{"compound": "gas-phase reaction Pd(iPr-amd)2 + H2O → Pd(OH)(iPr-amd) + HiPr-amd", "system": "iPr-amd: N,N'-diisopropylacetamidinato", "method": "transition-state theory on PBE0-D3(BJ)", "remark": "not checked against measurements; the saddle lies below the separated products; the barrier from the reactants' complex may be much higher", "decadic logarithm of the rate per molecule (s⁻¹) at T = 200 °C with 100 Pa of the co-reactant": -1.8, "decadic logarithm of the rate per molecule (s⁻¹) at T = 300 °C with 100 Pa of the co-reactant": -0.7, "decadic logarithm of the rate per molecule (s⁻¹) at T = 400 °C with 100 Pa of the co-reactant": -0.3}
{"compound": "the gas-phase reaction GeF4 + NH3 → GeF3(NH2) + HF", "method": "transition-state theory on CCSD(T)//PBE0-D3(BJ)", "remark": "not checked against measurements; the barrier from the reactants' complex may be much higher", "decadic logarithm of the rate per molecule (s⁻¹) at T = 200 °C with 100 Pa of the co-reactant": -2.2, "decadic logarithm of the rate per molecule (s⁻¹) at T = 300 °C with 100 Pa of the co-reactant": -1.2, "decadic logarithm of the rate per molecule (s⁻¹) at T = 400 °C with 100 Pa of the co-reactant": -0.6}